Computed values

compound	space group	system	method	remark	result
Ag3In	Cm	-	LAK	-	N(E) within ~0.4 eV of EF 0.264 states/eV per atom
In3Ag5O4	C2/m	-	PBE+U	-	N(E) within ~0.4 eV of EF 0.225 states/eV per atom
GeInGa3Te7	P3m1	-	r2SCAN+rVV10	-	N(E) within ~0.4 eV of EF 0.351 states/eV per atom
InB5N5P	P3m1	-	r2SCAN	-	N(E) within ~0.4 eV of EF 0.265 states/eV per atom
PbGe2	P3m1	-	PBE+SOC	-	N(E) within ~0.4 eV of EF 0.298 states/eV per atom
SbB7N8	Cm	on the lattice of AlB7N8	WC	-	N(E) within ~0.4 eV of EF 0.059 states/eV per atom
HgAgBrI	P3m1	at 6 GPa	PBE+D3(BJ)	doubtful	N(E) within ~0.4 eV of EF 0.535 states/eV per atom
HfNbCN	P21/m	-	PBEsol	-	N(E) within ~0.4 eV of EF 0.322 states/eV per atom; relative energy vs. R3m ordering -4.924 meV atom⁻¹
CoNiSi4	C2/m	-4.5% biaxial strain in the (010) plane	r2SCAN	-	N(E) within ~0.4 eV of EF 0.181 states/eV per atom
Mn2CoNi	Pmmm	at 12 GPa	PW91	-	N(E) within ~0.4 eV of EF 1.240 states/eV per atom; maximum spin magnetic moment on a single atom 2.103 μB
ScBN2	Amm2	-	PBE	-	N(E) within ~0.4 eV of EF 0.042 states/eV per atom
Hf3V5N8	Pmm2	-	PBEsol	-	N(E) within ~0.4 eV of EF 0.471 states/eV per atom
Ti3WGe3Si5	P2	-	r2SCAN+rVV10	-	N(E) within ~0.4 eV of EF 0.304 states/eV per atom
Pd2PtCo3O6	C2/m	at 2.5 GPa	PBE	-	N(E) within ~0.4 eV of EF 0.303 states/eV per atom
Nb3MoS8	Cm	-	r2SCAN	-	N(E) within ~0.4 eV of EF 0.476 states/eV per atom
Sb2AlP3	Cc	on the lattice of In2AlP3	r2SCAN+rVV10	-	N(E) within ~0.4 eV of EF 0.324 states/eV per atom
ZrTi3Si8	Amm2	+1.6% uniaxial strain along [010]	LDA	-	N(E) within ~0.4 eV of EF 0.314 states/eV per atom
LiCu3In2	P-3m1	-	PW91	-	N(E) within ~0.4 eV of EF 0.375 states/eV per atom
Ta5B6	Cmmm	-	r2SCAN+rVV10+SOC	-	N(E) within ~0.4 eV of EF 0.239 states/eV per atom
YZn4Al8	I4/mmm	-	PBEsol	-	N(E) within ~0.4 eV of EF 0.442 states/eV per atom
CoNi4Si10	I4/mmm	-3% uniaxial strain along [100]	r2SCAN	-	N(E) within ~0.4 eV of EF 0.203 states/eV per atom
RuIr2NbO8	Cmm2	+0.5% biaxial strain in the (001) plane	PBEsol	-	N(E) within ~0.4 eV of EF 0.437 states/eV per atom; energy relative to the unstrained structure 0.473 meV atom⁻¹; half-trace of the in-plane stress tensor (compression negative) 1.609 GPa
PtCrO2	C2/m	-	r2SCAN+rVV10	-	N(E) within ~0.4 eV of EF 0.136 states/eV per atom; maximum spin magnetic moment on a single atom 2.813 μB
vanadium dioxide	I4/mmm	spins ferromagnetic	PBEsol	-	N(E) within ~0.4 eV of EF 0.480 states/eV per atom; spin polarization near the Fermi level 52.44 %; maximum spin magnetic moment on a single atom 0.709 μB